Relaxed structures from a DFT study of the aqueous cleavage of the Si-N bond of Si(OH)2-NH in the ring Si(OH)2NH(SiH2NH)2 (a cluster model of silicon nitride) by water (helped by H3PO4); 3 further explicit waters

They can include metastable forms and fragments. Learned potentials proposed many of the starting structures.

An intermediate (20 H, 3 N, 10 O, 1 P and 3 Si atoms, singlet), relaxed in B3LYP-D4 in a continuum of water:
37
pbc="F F F"
O -2.13 0.806 -3.408
Si -1.863 0.109 -1.859
O -2.267 1.567 -1.1
N -0.132 -0.223 -2.027
Si 0.508 -1.848 -2.052
N 0.152 -2.531 -0.495
Si -1.256 -2.248 0.463
N -1.755 -0.575 0.1
O -2.902 -1.191 -2.019
O -0.348 3.046 -0.009
P 0.756 2.206 0.729
O -0.061 1.311 1.725
O 1.425 1.24 -0.329
O 1.786 3.073 1.347
O 1.376 -0.109 3.242
O 3.063 2.038 3.576
O 2.441 -1.237 0.983
H -1.969 0.233 -4.17
H -2.616 2.212 -1.736
H 0.209 0.279 -2.854
H 1.973 -1.789 -2.251
H -0.082 -2.655 -3.15
H 0.566 -3.458 -0.35
H -0.915 -2.356 1.899
H -2.4 -3.13 0.159
H -2.71 -0.432 0.447
H -1.184 0.08 0.654
H -3.333 -1.251 -2.885
H -1.107 2.51 -0.395
H 0.501 0.709 2.372
H 0.805 0.68 -0.916
H 2.041 0.577 3.5
H 1.824 -0.642 2.539
H 2.642 2.493 2.809
H 2.867 2.599 4.342
H 1.693 -1.725 0.578
H 2.404 -0.368 0.541

An intermediate (20 H, 3 N, 10 O, 1 P and 3 Si atoms, singlet), relaxed in B3LYP-D4 in a continuum of water:
37
pbc="F F F"
O 1.58 -1.344 0.682
Si 0.032 -1.424 0.084
O -1.056 -2.535 0.685
N 0.716 -2.973 -1.014
Si -0.245 -3.533 -2.426
N -0.179 -2.219 -3.517
Si -0.233 -0.556 -3.049
N -0.39 -0.486 -1.329
O 2.335 1.183 1.705
O -2.454 1.459 0.859
P -1.856 0.343 1.81
O -1.509 1.029 3.186
O -2.849 -0.749 1.996
O -0.516 -0.111 1.196
O 1.416 1.977 -0.727
O 0.491 2.7 2.946
O -0.652 3.376 0.549
H 1.794 -0.54 1.2
H -1.763 -2.153 1.242
H 0.833 -3.724 -0.324
H 0.382 -4.727 -3.03
H -1.58 -3.864 -1.894
H 0.07 -2.428 -4.485
H 0.999 0.11 -3.55
H -1.392 0.178 -3.618
H 0.972 1.152 -1.002
H 3.287 1.314 1.828
H 1.269 2.178 2.612
H 1.671 -2.746 -1.318
H -0.741 1.685 3.159
H -0.932 4.29 0.389
H 2.128 1.516 0.791
H 0.681 2.542 -0.399
H 0.802 3.227 3.698
H -0.241 3.361 1.447
H -1.83 2.23 0.688
H -1.04 0.26 -1.073
